- Mg3CdIn2Bi2 (Fmmm): SevenNet-0 (machine-learned potential) heat of formation -0.06 eV atom⁻¹
- rhombohedral Ga4InP5 (R3m), under uniaxial strain of +2% in the [0001] direction, other dimensions fixed: r²SCAN static εr 12.1